Computed values

Na3VO4 [#121], (100)-oriented surface, 7.5 Å slab; PBEsol; surface energy 0.82 J/m2
face-centered cubic Ag, (001)-oriented surface, 6.1 Å slab; PBE; surface energy 0.84 J/m2; vs measured: Ag (Fm-3m): mean surface energy = 1.1 J/m² (solid-vapour, at the melting point)
Mn2SeTe [R3m], (11-20) surface, 6.3 Å film; PBEsol (remark: not the ground state); surface energy 0.39 J/m2
bcc Mo, (001)-oriented surface, 7.8 Å slab; SevenNet-l3i5 (machine-learned potential); surface energy 3.52 J/m2; vs measured: Mo (Im-3m): mean surface energy = 2.6 J/m²